Simulation summary

At the PBEsol+D3 level, cubic Mg₂TlIn (space group F-43m, No. 216) (remark: doubtful: it includes the strain energy of another functional's geometry) shows a formation energy per atom of 0.0 eV/atom.
At the HSE06@PBE level, Mg2CdZn3O6 (space group P3m1) shows a theoretical minimum vertical band gap of 1.921 eV.
At the DFT (PBE) level, tetragonal ordered Li₀.₅Na₀.₅TaO₃ (space group P4/mmm, No. 123) (remark: without LO-TO splitting) shows a highest optical phonon frequency at Γ of 891 cm-1.
According to DFT-LDA, trigonal Sn₂Sb₂O₅ (space group P-3m1, No. 164) (with the lattice vectors of Ge₂Sb₂O₅) has a density of states at the Fermi level of 0.126 states/eV per atom.